Simulation summary

Task: estimate the PBEsol ΔSCF on r2SCAN+rVV10 geometries result for a surface Zn atom (bonded to 3 O, and to Cl of the adsorbate; 1.5 Å below the adsorbate-free surface's top heavy atom) beside intact adsorbed SiH2Cl2 on hydroxylated wurtzite ZnO(0001) (5.6 bridging OH/nm²) (at a coverage of 0.92/nm²) (remark: its lab check passed, but had no case like this; the slab has an unscreened polarization field; the slab's own field lowers the top's lines by roughly 0.2 eV against the substrate's; its calibration, in a metal, may not carry over; at best metastable, as a reacted form is lower; a bond of the surface opens).
Answer: Zn 2p3/2 core ionization energy (relative to the vacuum level of the surface with no adsorbate, calibrated using one experimental peak) 1024.47 eV

Q: What does PBEsol ΔSCF on r2SCAN+rVV10 geometries give for a Zn atom (in C2H5Zn; bonded to C, and to 3 O of the surface) of the adsorbed product of the step O-H* + ZnEt2 → O-ZnEt* + C2H6 on hydroxylated hexagonal La2O3(0001), with 10.0 OH per nm² (coverage 0.83 per nm²) (remark: its lab check passed, but had no case like this; one of several forms of this termination; the surface is metastable, as it has a lower form; its calibration, in a metal, may not carry over; the product may have lower forms; a little less sure, as it converged slowly)?
A: The Zn 2p3/2 core ionization energy (relative to the vacuum level of the surface with no adsorbate, calibrated using one experimental peak) is 1024.83 eV.

Task: estimate the HSE06 ΔSCF on r2SCAN+rVV10 geometries result for a surface Zn atom (bonded to 3 S, and to N of the adsorbate; 2.0 Å below the adsorbate-free surface's top heavy atom) beside reacted aniline (bonded to the surface, from which H2S came loose) on zinc-blende ZnS(110) at 1 ML H$_{2}$S (one per top Zn), a third of it split into SH and H (at a coverage of 0.82/nm²) (remark: its lab check passed, but had no case like this; the surface is metastable, as it has a lower form; its calibration, in a metal, may not carry over; other products may be lower).
Answer: Zn 2p3/2 core ionization energy (relative to the vacuum level of the surface with no adsorbate, calibrated using one experimental peak) 1026.83 eV

Q: What does RPBE ΔSCF on r2SCAN+rVV10 geometries give for a Zn atom (in CH3Zn; bonded to C, and to 3 Mo of the surface) of reacted ZnMe2 (split into CH3Zn (on Mo) and CH3 (on Mo)) on bare Mo(110) (coverage 0.89 per nm²) (remark: its lab check passed, but had no case like this; its calibration, in a metal, may not carry over; other products may be lower)?
A: The Zn 2p3/2 core-level binding energy (CLBE, Fermi-level reference, aligned to one measured peak) is 1020.95 eV.

Task: estimate the PBEsol ΔSCF on r2SCAN+rVV10 geometries result for a Zn atom (in C2H5Zn; bonded to C, and to 2 O of the surface) of the adsorbed product of the step O-H* + ZnEt2 → O-ZnEt* + C2H6 on hydroxylated rutile SnO$_{2}$(110) with terminal OH groups at 4.7 per nm² and bridging OH groups at 4.7 per nm² (at a coverage of 0.78/nm²) (remark: its lab check passed, but had no case like this; its calibration, in a metal, may not carry over; the product may have lower forms).
Answer: Zn 2p3/2 core ionization energy (relative to the vacuum level of the surface with no adsorbate, calibrated using one experimental peak) 1027.13 eV

Q: What does HSE06 ΔSCF on r2SCAN+rVV10 geometries give for a Zn atom (in C2H5Zn; bonded to C, and to 2 O of the surface) of the adsorbed product of the step O-H* + ZnEt2 → O-ZnEt* + C2H6 on GaAs(110) fully covered with Ga-OH and As-H groups (one OH per top Ga, one H per top As) (at a coverage of 0.74/nm²) (remark: its lab check passed, but had no case like this; the surface is metastable, as it has a lower form; its calibration, in a metal, may not carry over; the product may have lower forms)?
A: The Zn 2p3/2 core ionization energy (relative to the vacuum level of the surface with no adsorbate, calibrated using one experimental peak) is 1026.17 eV.

Q: What does HSE06 ΔSCF on r2SCAN+rVV10 geometries give for a Zn atom (bonded to 2 C, and to 2 O of the surface) of intact adsorbed ZnEt2 on clean (001)-oriented monoclinic HfO$_{2}$ surface (at a coverage of 0.95/nm²) (remark: its lab check passed, but had no case like this; the surface is metastable, as it has a lower form; its calibration, in a metal, may not carry over)?
A: The Zn 2p3/2 core ionization energy (relative to the vacuum level of the surface with no adsorbate, calibrated using one experimental peak) is 1026.89 eV.